Within HSE06 hybrid DFT, the Hf7ZrO16(001) surface [#2] (terminated by 2 O, with 2 Hf, 2 O, 2 O, 2 Hf, 2 O, 2 O and HfZr beneath, from the bulk band edges) is found to have an ionization potential (IP) of 7.6 eV.
the LaAgTiO4(001) surface [#129] (Ag-terminated, with O beneath, from the bulk band edges) was studied in HSE06 hybrid DFT, where its ionization potential (IP) equals 6.4 eV.
the Sn2OF2(100) surface [#12] (Sn-terminated, with 2 F beneath, from the bulk band edges) was studied in r2SCAN+rVV10, where its ionization potential (IP) equals 5.0 eV.
Within r2SCAN+U, the Ba2MnTaO6(001) surface [#139] (MnTaO4-terminated, with O beneath, from the bulk band edges) is found to have an ionization potential (IP) of 5.6 eV.
Within r2SCAN meta-GGA, the Y2HfO5(100) surface [#63] (Y2HfO5-terminated, with Y2HfO5 beneath, from the bulk band edges) is found to have an ionization potential (IP) of 5.6 eV.
A (110)-oriented surface of moganite (SiO2) (Si-terminated, with O beneath, from the bulk band edges) was studied in HSE06 hybrid DFT, where its ionization potential (IP) equals 9.1 eV. When SiO2 (amorphous) is measured, the ionisation energy is 9.4 eV.
The (101) surface of Ca3AlP3 [Pnma] (ending in Ca (out of CaP) over P (out of CaP) and Ca, from the bulk band edges) was studied in r2SCAN meta-GGA, where its ionization potential (IP) equals 3.1 eV.
Within HSE06 hybrid DFT, the Mg3MnO2(BO3)2(11-1) surface [#12] (O-terminated, with O and O beneath, from the bulk band edges) is found to have an ionization potential (IP) of 7.4 eV.